Calculated properties

r²SCAN run on Ta₂Cu₂In [P4/nmm] finished: density ρ = 12.28 g/cm³, energy relative to competing phases = 155 meV per atom, energy of cohesion = 5.09 eV per atom, N(EF) = 0.63 per eV per atom
r²SCAN run on AlSi₂C₂N [Cmc2₁] finished: theoretical band-gap energy = 3.51 eV
r²SCAN run on scheelite cerium(IV) germanate finished: total magnetic moment per atom = 0.00 μB/atom
r2SCAN+rVV10 run on W₃Zn₅Al₁₀ [P321] finished: total magnetic moment per atom = 0.00 μB/atom
r2SCAN+rVV10 run on Sn2TeSe [Pmc21], (012) surface finished: surface energy σ = 0.34 J m⁻²
the study of a defect (r2SCAN, against HSE06's band edges, with one trapped carrier's self-interaction removed) run on RbCaAgSnO₄ [P2₁/m], Na-for-Ca substitution finished: defect formation energy at mid-gap under the most favorable growth conditions = 0.29 eV
r2SCAN+U run on GeMoO₄ [P2₁2₁2] finished: density ρ = 6.24 g/cm³, energy relative to competing phases = 84 meV per atom
r²SCAN run on Hf26N35 [C2/m] finished: B0 = 188 GPa